Calculated properties

SevenNet-l3i5 (machine-learned potential) run on rhombohedral Au4Li intermetallic (space group R-3m) finished: average volume per atom = 17.4 Å³ per atom
CHGNet 0.3.0+D3(BJ) (machine-learned potential) run on trigonal ordered In0.5Al0.5N (space group P3m1), +0.8% biaxial strain in the (0001) plane (remark: without LO-TO splitting) finished: highest-frequency Γ mode without LO–TO splitting = 679 cm^-1
PBE run on monoclinic MoNbAl4 intermetallic (space group P2) finished: minimum distance from Mo to its nearest neighbors = 2.634 Å, maximum distance from Mo to its first-shell neighbors = 3.122 Å
MACE-MPA-0 (machine-learned potential) run on rhombohedral AsNiO3 (space group R-3c) (remark: not the ground state; doubtful: it relaxed to a cell whose proportions differ from the given one's by over 8%; without LO-TO splitting) finished: highest-frequency Γ mode without LO–TO splitting = 589 cm^-1